We ran r²SCAN on an In atom (bonded to 6 O at 2.08 to 2.58 Å) in InGaZnO4 in the amorphous phase (non-defective cell, melt-quench realization 3) (remark: such values missed their lab check, which had only other elements; a learned potential made the glass) and found that its indium-115 quadrupolar coupling C_Q is 401 MHz and its asymmetry parameter η of the electric field gradient tensor is 0.60.